Calculated properties

| formula | space group | functional | remark | result | experiment |
|---|---|---|---|---|---|
| CrNi4 | I4/m | r2SCAN | doubtful: a missing or small moment may come from starting with too little spin, or none | density 9.082 g/cm³; mean distance to the nearest neighbour 2.438 Å; lattice constant a 5.521 Å; lattice constant c 3.441 Å; mean distance from Ni to its 12 nearest neighbours 2.458 Å | - |
| ScCuOTe | P4/nmm | r2SCAN | - | density 6.200 g/cm³; mean distance to the nearest neighbour 2.389 Å; lattice constant a 3.801 Å; lattice constant c 9.347 Å; mean distance from the Sc site to its 4 nearest neighbours 2.128 Å | - |
| Ga3Al2N4Sb | Cm | r2SCAN | - | density 5.473 g/cm³; mean distance to the nearest neighbour 2.012 Å; lattice constant a 11.15 Å; lattice constant b 3.319 Å; lattice constant c 8.348 Å; β of the conventional cell 120.0 ° | - |
| Sc2Se3 (scandium(III) selenide) | Immm | r2SCAN | - | density 4.428 g/cm³; mean distance to the nearest neighbour 2.688 Å; lattice constant a 3.827 Å; lattice constant b 5.389 Å; lattice constant c 11.88 Å; shortest distance from Sc to another atom 2.683 Å | Sc2Se3 (Sc2S3 type, orthorhombic, Fddd): density = 4.55 g/cm³ (298 K) |